A pair made of oxygen replacing sulfur and niobium replacing molybdenum in 2H-molybdenum disulphide (2H polytype, at the measured lattice, charge -1, atom: Mo with 1 O at 2.07 Å and 5 S at 2.39 to 2.41 Å, 2.1 Å from the defect) was studied in PBEsol ΔSCF on r²SCAN geometries (remark: such values missed their lab check, which had only other elements), where its Mo 3d BE shift vs. pristine crystal equals -0.25 eV.